Within r2SCAN+U, Mg30CrTiO32 (P4/mmm) is found to have a Cr 3d orbital occupancy per atom of 4.5, a DOS-weighted average of E − E_VBM over occupied Cr 3d states of -2.78 eV, a Ti 3d orbital occupancy per atom of 2.6, a DOS-weighted average of E − E_VBM over occupied Ti 3d states of -1.79 eV, an O 2p orbital occupancy per atom of 5.5 and a DOS-weighted average of E − E_VBM over occupied O 2p states of -5.76 eV.
Within r2SCAN meta-GGA, TiNbPdZn (P4mm) is found to have a Ti 3d orbital occupancy per atom of 2.8, a centre of gravity of the occupied Ti 3d states with respect to the Fermi energy of -1.53 eV, a Nb 4d orbital occupancy per atom of 4.5, a centre of gravity of the occupied Nb 4d states with respect to the Fermi energy of -1.80 eV, a Pd 4d orbital occupancy per atom of 9.4 and a centre of gravity of the occupied Pd 4d states with respect to the Fermi energy of -3.51 eV.
Y3PdAl3Ge2 (P-62m) was studied in r2SCAN meta-GGA, where its Y 4d orbital occupancy per atom equals 2.2, its centre of gravity of the occupied Y 4d states with respect to the Fermi energy equals -2.67 eV, its Pd 4d orbital occupancy per atom equals 9.2, its centre of gravity of the occupied Pd 4d states with respect to the Fermi energy equals -4.24 eV, its Al 3p orbital occupancy per atom equals 2.2 and its centre of gravity of the occupied Al 3p states with respect to the Fermi energy equals -3.51 eV.
langbeinite-type Tl2Mg2Mo3O12 was studied in r2SCAN meta-GGA, where its O 2p orbital occupancy per atom equals 4.8 and its DOS-weighted average of E − E_VBM over occupied O 2p states equals -1.74 eV.